[r2SCAN+U] β-bismuth ferrite (space group Pnma, #62): computed band gap = 2.21 eV
[r2SCAN+U] Cu6PtO8 (space group P-1, #2): shear modulus = 50 GPa, Young's modulus = 133 GPa
[r2SCAN+rVV10] (2 0 1)-oriented CuIrTe2 surface (space group Pnnm, #58): work function = 4.79 eV
[r2SCAN+rVV10] SbB3O6 (space group P2_12_12_1, #19): density = 3.34 g/cm³, energy above competing phases = 70 meV/atom, cohesive energy = 6.13 eV/atom